crystal	space group	system	theory	remark	result
iridium	Fm3̄m	cleavage fracture on a (111) plane decorated with Hf_Ir substitutional defects, 3.91 Hf per nm² or 1 per 4 primitive cells of the plane, neutral cell, cut between atomic planes 2.22 Å apart	r2SCAN+rVV10 on r2SCAN geometries	not checked against measurements	rigid ΔW_sep per Hf atom (doped minus pure crystal) 0.13 eV; critical stress σc for rigid cleavage, estimated at the r²SCAN peak-stress opening 43.6 GPa; estimated change in peak cohesive stress (σ_max − σ_max,pure)/σ_max,pure at the r2SCAN peak-traction opening -3.4 %
bare (101̄0) facet of hexagonal wurtzite ZnO	-	C atom (in C2H5Zn; bonded to 3 H and C) of the adsorbed product of the step ZnEt2 → ZnEt* + Et*, coverage 0.75 per nm²	r2SCAN on r2SCAN+rVV10 geometries	the product may have lower forms	net Bader charge of the carbon atom in the ground state -0.03 e; C Bader charge (core-hole state, incl. hole charge) -1.07 e; number of electrons gained by the adsorbate on core-hole formation from Bader analysis, which overestimates the charge transfer 0.15
BiSbTe₃	P2/m	germanium at the tellurium position, an ordered alloy, on the 2n site with 1 Sb + 2 Bi neighbours at a mean 3.04 Å	HSE06	a further charge may be stable; this method missed its lab check	highest thermodynamically stable charge state 0.00 e; lowest thermodynamically stable charge state -2 e
bixbyite diindium trioxide	-	vanadium at the indium position, charge 0, spin 1, on the In site with 6 O at a mean 2.19 Å, about C2 symmetry, nucleus: In with 6 O at 2.16 to 2.21 Å, 3.34 Å from the atom with the most spin, mean of 2 alike	PBEsol on HSE06 geometries	-	CQ(¹¹⁵In) 161 MHz; Voronoi spin population of the atom 0.011 electrons
amorphous Ga-Zn oxide (Ga:Zn = 5:1)	-	Ga atom (bonded to 4 O; 2.79 Å from the defect) at an O vacancy holding two H (charge +2; as one H on metal and a hydroxyl; the missing O was bonded to 3 Ga; nearest metals Ga at 1.9 Å, Ga at 2.0 Å, Ga at 2.1 Å, Zn at 3.0 Å and Ga at 3.1 Å)	r2SCAN	such values missed their lab check; a learned potential made the glass	nuclear quadrupole coupling constant C_Q of ⁷¹Ga 14.2 MHz; asymmetry ηQ of the quadrupole coupling tensor 0.68
amorphous SiO2 of ordinary density, built by bond switching	-	reaction Si-O + HBr → Si-Br + H-O of one molecule with one Si-O bond, at one 1.6 Å bond picked as typical, with the attacked Si bonded to 4 O, and the leaving O to 2 Si at an angle of 147° to the bond	PBE0-D3(BJ) on r2SCAN+rVV10 geometries	the glass is a bond-switching model; the attacked bond doesn't fully break	theoretical zone-centre energy gap of the cell at the product geometry 6.23 eV
bixbyite yttrium sesquioxide	-	fluorine at the oxygen position paired with hafnium at the yttrium position, charge -2, spin 1, on the Y site with 6 O at a mean 2.28 Å, about C1 symmetry, nucleus: Y with 6 O at 2.28 to 2.35 Å, 3.75 Å from the atom with the most spin	PBEsol on HSE06 geometries	hardly checked against measurements for such a metal; the orbital term is left out, and may be large; the isotropic part lacks core polarization	A_iso(⁸⁹Y) -22.1 MHz; ⁸⁹Y dipolar hyperfine coupling constant T (A∥ = A_iso + 2T) -1.02 MHz
pristine GaAs (110) facet	-	O atom (bonded to O, and to As of the surface) of intact adsorbed O3, coverage 0.74 per nm²	r2SCAN ΔSCF on r2SCAN+rVV10 geometries	not checked against measurements; at best metastable, as a reacted form is lower; a bond of the surface opens	oxygen 1s binding energy shift excluding final-state relaxation (measured from O bonded to one neighbouring O in O₃ vapour) -1.09 eV
clean 4H-SiC(112̄0) surface	-	intact adsorbed Hf(NMe2)4, coverage 0.93 per nm²	r2SCAN on r2SCAN+rVV10 geometries	partly dissociated, with a bond stretched by over 18%	change in vacuum level on adsorption (after minus before) -2.45 eV
amorphous InZnO_x (In/Zn = 1/2)	-	O atom (neighbours Zn at 2.00 Å (which has 4 O), Zn at 2.07 Å (5 O), In at 2.11 Å (5 O), In at 2.17 Å (6 O)), defect-free, quenched sample 4, 1 eV broadening, energy scale calibrated to ZnO's measured peak	LAK with a full core hole on r2SCAN geometries	such values missed their lab check; a learned potential made the glass	O K-edge XANES onset energy at σ = 0.25 Mb 531.57 eV; O K-edge absorption centroid position in the 528–548 eV window 538.40 eV; O K-edge XAS peak position (1st of 3 peaks) 533.8 eV; position of the 2nd of 3 oxygen K-edge absorption peaks 535.7 eV; hν at O K-edge XAS peak 3 of 3 537.5 eV
α-Al2O3	R-3c	Tc on Al's site, charge +1, spin 3/2, about C3 symmetry, nucleus: Al with 6 O at 1.85 to 1.97 Å, 3.3 Å from the atom with the most spin, mean of 3 alike	HSE06	-	²⁷Al quadrupolar coupling constant 1.54 MHz; asymmetry of the EFG tensor 0.46; Voronoi spin population of the atom 0.004 electrons; Ns↑ − Ns↓ in the atom's PAW sphere 0.001 electrons; p contribution to the site's PAW-sphere spin magnetisation 0.002 electrons; atomic d spin population ρd (PAW sphere) 0.001 electrons
oxygen vacancy in amorphous In–Si–O (In:Si = 5:1)	-	Fermi level at the conduction band minimum, against ½O2	HISS	a learned potential made the glass; not checked against measurements	std. dev. of formation energy over sites, q = +2 0.83 eV
gaseous CHFClI	-	name: chlorofluoroiodomethane	binary-encounter-Bethe (BEB) theory on G0W0 levels//ωB97X-D3(BJ)	not checked against measurements	electron energy at which the ionization cross section peaks 70 eV
the reaction MoH2Cp2* → MoHCp2* + H* on Si-terminated tetragonal MoSi2(112) precovered with 7.3 H per nm²	-	1.65 nm² cell	RPBE//rev-vdW-DF2	the surface itself rearranges	activation energy from the adsorbed reactant 0.71 eV
β-ZrF₄(100) plus one ZrF₄ formula unit	-	ligand transfer F* + NbCl5 → Cl* + NbFCl4, which hands Cl to the added Zr atom (originally bonded to 6 F), 1.54 nm² cell	RPBE//r2SCAN+rVV10	r2SCAN+rVV10 missed its lab check on barriers; a higher saddle may lie on the way; a lower path may exist	activation barrier relative to the adsorbed state -0.75 eV; ETS relative to the separated reactants 0.37 eV; reverse activation energy from the adsorbed products 0.08 eV; maximum energy climb along the path through desorption, from any state to a later one 1.12 eV
otherwise H-covered Ge(001) with a (2×1) reconstruction	-	reaction Ga(CH3)2* + H* → GaCH3* + CH4(g) (elimination from an adsorbed fragment; the group's CH3 leaves with the other site's H) at the two atoms of one dimer (Ge-Ga(CH3)2 and Ge-H), 2.56 nm² cell	RPBE//r2SCAN+rVV10	not checked against measurements	Ea 1.77 eV; reverse activation energy from the adsorbed products 1.45 eV
ordered AlSb₀.₅As₀.₅	P4̄m2	interstitial iron atom, an ordered alloy	r2SCAN+rVV10 with HSE06 band edges	a lower state may be missing	highest thermodynamically stable charge state 1 e; lowest thermodynamically stable charge state 0.00 e
MoN	Pnma	interstitial P, another low site, P takes a site of N and pushes that atom out, P next to 6 Mo and 7 N, host N displaced off the lattice sites, 0.07 Å from the nearest ideal N site	r2SCAN+rVV10 on rescaled r2SCAN geometries	not checked against measurements; the small cell strains the interstitial, raising its energy	energy above the r2SCAN ground-state configuration (P coordinated by 6 Mo and 7 N, host N displaced from its lattice position, ZPE not included) 0.06 eV
rhombohedral lanthanum aluminium oxide	-	copper at the aluminum position, charge +2, atom: Al with 6 O at 1.86 to 1.99 Å, 3.9 Å from the defect	PBEsol ΔSCF on r2SCAN geometries	such values missed their lab check, which had only other elements; the ground state's spin is unsure; less sure, as charge may have moved towards the hole	Al 2p XPS chemical shift relative to the defect-free host 0.19 eV
hydroxylated m-HfO₂(1̄11) (2.3 terminal OH nm⁻², 2.3 bridging OH nm⁻²)	-	reaction O-H* + O-AlMe(OiPr)* → (O)2Al(OiPr)* + CH4 (later ligand exchange; following O-H* + AlMe2(OiPr) → O-AlMe(OiPr)* + CH4; the grafted Al is bonded to one O and one OH of the surface), 1.31 nm² cell	transition-state theory on ωB97M-V//r2SCAN+rVV10	r2SCAN+rVV10 missed its lab check on barriers	log10 of the rate constant in s⁻¹ at 100 °C -11.4; log10 of the rate constant in s⁻¹ at 200 °C -6.2; log10 of the rate constant in s⁻¹ at 300 °C -2.8; log10 of the rate constant in s⁻¹ at 400 °C -0.5
zinc blende cadmium monosulfide	F4̄3m	rhenium at the cadmium position	DD-RSH-CAM	spin-orbit coupling matters here, and is left out; less sure for a partly filled d or f shell	transition level ε(3+/2+) measured from the VBM 0.79 eV; transition level ε(3+/2+) measured down from the CBM 1.89 eV; transition level ε(2+/+) measured from the VBM 1.29 eV; transition level ε(2+/+) measured down from the CBM 1.39 eV; transition level ε(+/0) measured from the VBM 1.94 eV; donor ionization energy (+/0) 0.74 eV
reaction Ti(C2H5)CpCl2* → TiCpCl2* + C2H5* on Al-terminated Al3Ti(110)	-	-	harmonic transition-state theory on r2SCAN+rVV10//rev-vdW-DF2	the same calculation in rev-vdW-DF2 missed its lab check on barriers; may include the slab's own magnetism; no saddle was found on the path	log10 of the site-normalized backward rate constant in s⁻¹ at unit coverages, 300 °C 2.7
bare Co(0001)	-	ordered monolayer of the carboxylic acid C7H5F9O2 (R-COOH → RCOO* + ½ H2, R = 1H,1H,2H,2H-perfluorohexyl), 2.72 molecules per nm², 1 per cell	BEEF-vdW on rev-vdW-DF2 geometries	not checked against measurements	reaction energy per molecule relative to the uncoated surface and gas-phase molecules (negative = favorable) -1.11 eV; work function of the bare surface 5.14 eV
the aqueous oxidation of the Si-H bond of SiH(OH)2-H by HO2⁻	-	3 further explicit waters, etchant at 1 mol/L, multistep oxidation	PBE0-D3(BJ)/SMD//B3LYP-D4	this method missed its lab check	relative Gibbs energy of the pre-reactive complex (25 °C, separated reactants as zero) -16.5 kJ/mol; ΔG‡(TS1) vs. separated reactants (Si–O formation, 25 °C) 22.9 kJ/mol; G_rel of the intermediate (adduct, 25 °C, separated reactants as reference) 1.0 kJ/mol; Gibbs energy at 25 °C of the second activated complex (formation of H–O, scission of Si–H and O–O, transfer of hydrogen) taking the separated reactants as zero 38.2 kJ/mol; Gibbs free energy of the product complex relative to the separated reactants at 25 °C -448.3 kJ/mol